Simulation summary

At the SCAN level, tetragonal Ag1 O2 Ra2 Re1 S4 (space group I4/mmm) (remark: doubtful: it includes the strain energy of another functional's geometry) shows an energy of mixing from AgRa2ReO6 and AgRa2ReS6 in the Fm-3m structure of -16.52 meV/atom.